Calculated properties

compound, case, theory, remark, core-level O 1s binding-energy shift (relative to its element's mean in the defect-free film) [eV]
low-density amorphous InGaZnO₄ (4.75 g/cm³), "O atom (neighbours Ga at 1.80 Å (which has 4 O), Zn at 1.95 Å (4 O), In at 2.13 Å (5 O)), non-defective cell, melt-quench realization 7", HSE06 ΔSCF on r2SCAN geometries, not checked against measurements; a learned potential made the glass, -0.27